Computed values

Crystal & Symmetry & Case & Functional & Remark & Result & experiment \\
\hline
NbFeNiGa & I-4m2 & (100) surface, 5.8 Å film & r²SCAN+rVV10 & - & surface energy 2.76 J/m2 & - \\
Ti4AuN3 & P63/mmc & - & AM05 & - & density of states within about 0.4 eV of the Fermi level 0.468 states/eV per atom & - \\
Al$_{4}$P$_{3}$As & #25 & neutral As monovacancy (V$_{As}$), 32 atoms per supercell, pure elements as reference & r²SCAN & - & formation energy 4.34 eV & - \\
Co$_{2}$AsTe$_{2}$ & #194 & nanosheet, 1L & rVV10 & - & work function 4.72 eV & - \\
Cu2ZnSnS3Se & P1 & O substituting for S (site 2 of 3), 1 in 12 & r²SCAN & - & substitution energy -0.38 eV & - \\
HfS & I41md & (110) surface, 13.1 Å film & HSE06 & - & ionization energy 2.96 eV & - \\
Ta4NbC5 & - & (001) film, about 9 Å thick, with Ti for the outermost Ta & HSE06 & - & computed band gap 0.00 eV & - \\
Hf4MoWSi4 & #83 & - & r²SCAN & - & formation energy -0.78 eV/atom & - \\
AlCa$_{2}$Si & #38 & - & r²SCAN & - & formation energy -0.47 eV/atom & - \\
Cu$_{3}$TiO$_{4}$ & #8 & substitutional Ni impurity at the Cu site (Ni$_{Cu}$) (3-fold site), substitution level 1/9 & PBEsol & - & density of states within about 0.4 eV of the Fermi level 0.424 states/eV per atom; spin polarisation near the Fermi level -5.03 %; net spin moment of the cell 1.781 μB; largest spin moment on one atom 1.354 μB & - \\
chalcopyrite zinc silicon phosphide & - & substitutional Sn impurity at the Si site (Sn$_{Si}$), substitution level 1/8 & HSE06 & - & computed widest gap near the Fermi level 1.986 eV; computed gap between filled and empty levels 1.986 eV & undoped ZnSiP2 (I-42d): band gap 2.13 eV (77 K, pseudodirect, possibly indirect or defect-related; E perpendicular to c, absorption) \\
Mn2Ti3O8 & C2/m & - & PBEsol+DMFT & not the ground state & largest lasting moment of a d shell in the paramagnet 4.837 μB; largest instantaneous moment of a d shell 4.853 μB & - \\
Sc$_{2}$YLa$_{3}$O$_{6}$ & #12 & - & MACE-MPA-0 (machine-learned potential) & - & formation energy -2.96 eV/atom & - \\
MgCN$_{2}$ (magnesium cyanamide) & #166 & (10-10) slab, 7.5 Å slab & HSE06 & doubtful: it includes the strain energy of another functional's geometry & surface energy 1.42 J/m2 & - \\
In7AlAs8 & R3m & neutral As vacancy (site 4 of 8), 48-atom cell & HSE06 & - & computed widest gap near the Fermi level 0.238 eV; computed gap between filled and empty levels 0.000 eV; largest spin moment on one atom 0.101 μB & - \\
In$_{3}$Rh$_{2}$Ir & #65 & (010) slab, 6.6 Å slab & HSE06 & - & computed band gap 0.00 eV & - \\
PtRhScY & #99 & (110) slab, 11.7 Å slab & LDA & doubtful & density of states within about 0.2 eV of the Fermi level 0.551 states/eV per atom & - \\
MnZr$_{5}$Sb$_{3}$ & #193 & substitutional Ti impurity at the Zr site (Ti$_{Zr}$) (8-fold site), substitution level 1/20 & PBEsol & - & substitution energy 0.31 eV & - \\
In$_{8}$As$_{7}$Sb & #146 & substitutional Se impurity at the As site (Se$_{As}$) (site 2 of 3), substitution level 1/14 & HSE06 & - & computed gap between filled and empty levels 0.000 eV & - \\
AgLaMg & #189 & - & BEEF-vdW & - & formation energy -0.26 eV/atom & - \\
Cu3FeS4 & I-42m & Au substituting for Fe, 1 in 4 & HSE06 & - & net spin moment of the cell 8.485 μB; largest spin moment on one atom 3.550 μB & - \\
Zr$_{2}$ScN$_{3}$ & #164 & (10-10) slab, 8.3 Å slab & r²SCAN & - & work function 3.99 eV & - \\
Y3Sc4N7 & R-3m & - & r²SCAN & - & lattice constant a 3.305 Å; lattice constant c 56.66 Å & - \\
GaInSb$_{2}$ & #160 & neutral In-on-Ga antisite defect (In$_{Ga}$) (site 1 of 2), supercell of 32 atoms & HISS & - & density of states within about 0.4 eV of the Fermi level 0.014 states/eV per atom & - \\
Ga$_{2}$Na$_{2}$GeSe$_{6}$ & #43 & substitutional In impurity at the Ge site (In$_{Ge}$), substitution level 1/4 & r²SCAN & doubtful: the moment doesn't fit the electron count, so bands are partly filled on this k-mesh & net spin moment of the cell 0.571 μB; largest spin moment on one atom 0.084 μB & - \\
Pt2CuAl & I4/mmm & - & PBEsol & - & density of states within about 0.2 eV of the Fermi level 0.246 states/eV per atom; mean Fermi velocity 9.449 10⁵ m/s; shear modulus (Hill average) 81.90 GPa; Young's modulus (Hill average) 218.7 GPa; elastic constant C11 310.7 GPa; elastic constant C12 170.9 GPa & - \\
W$_{5}$V$_{2}$ & #12 & (001) slab, 20.6 Å slab & r²SCAN & - & mean distance to the nearest neighbour 2.642 Å; distance between the film's outermost nuclei 19.39 Å; shortest distance between two atoms 2.510 Å & - \\
Li$_{2}$MgSiS$_{4}$ & #121 & - & PBEsol & doubtful & mean electron effective mass 0.53 m_e & - \\
HfNb3CN2 & Imm2 & - & HSE06 & - & computed band gap 0.00 eV & - \\
HfMn4Al & F-43m & neutral Al vacancy, 24-atom cell & PBEsol & - & density of states within about 0.4 eV of the Fermi level 1.306 states/eV per atom & - \\
CrPd2Au6 & C2/m & (001) surface, 12.1 Å film & LDA & not the ground state & computed band gap 0.00 eV & - \\
In$_{2}$CuAu$_{9}$ & #123 & neutral In-on-Au antisite defect (In$_{Au}$) (site 4 of 4), supercell of 24 atoms & HSE06 & doubtful & density of states within about 0.4 eV of the Fermi level 0.284 states/eV per atom & - \\